First-principles data

With HSE06, we obtain for Ge substituting for Tl (8-fold site) in Pd3Tl2S2 in R-3m (1 in 8) a density of states within about 0.4 eV of the Fermi level of 0.379 states/eV per atom.